Sr3CdO4 in Pm-3m, cubic / PET-OMAD-S (machine-learned potential) (remark: doubtful: the cell and its end members may not have kept one structure) / mixing energy relative to CdO and SrO in the Fm-3m structure: 21.96 meV per atom